Computed values

DFT (LDA) run on CuAuSn intermetallic (P4/nmm) finished: D(E) averaged from about 0.2 eV below to about 0.2 eV above EF = 0.362 states/eV per atom
r²SCAN+rVV10 run on PdAu5 (Cmmm) finished: D(E) averaged from about 0.2 eV below to about 0.2 eV above EF = 0.295 states/eV per atom
DFT-PBEsol run on A15 AuV₃, -2.4% biaxial strain in the (001) plane (remark: doubtful: the average over energy may be far from the value at the Fermi level itself, and can even change the other way) finished: D(E) averaged from about 0.2 eV below to about 0.2 eV above EF = 1.673 states/eV per atom
LAK run on rock-salt HfN (Fm-3m) finished: D(E) averaged from about 0.2 eV below to about 0.2 eV above EF = 0.300 states/eV per atom, average vF = 10.96 10⁵ m/s
r²SCAN+rVV10 run on TiRhAl intermetallic (P6₃/mmc) finished: D(E) averaged from about 0.2 eV below to about 0.2 eV above EF = 0.644 states/eV per atom
vdW-DF-cx run on zinc rhodium nickel carbide (ZnRh₂NiC) (P4/mmm) finished: D(E) averaged from about 0.2 eV below to about 0.2 eV above EF = 0.265 states/eV per atom
HSE12 run on zirconium germanide (ZrGe) (Cmcm), -3% biaxial strain in the (001) plane finished: D(E) averaged from about 0.2 eV below to about 0.2 eV above EF = 0.246 states/eV per atom, average vF = 4.651 10⁵ m/s, energy relative to the unstrained structure = 28.02 meV/atom, mean in-plane normal stress in the tension-positive convention = -8.421 GPa
r²SCAN+D3(BJ) run on 2H-NbSe₂, +1.5% shear strain between [1-100] and [0001] finished: D(E) averaged from about 0.2 eV below to about 0.2 eV above EF = 0.927 states/eV per atom, energy relative to the unstrained structure = 0.118 meV/atom, shear stress = 0.110 GPa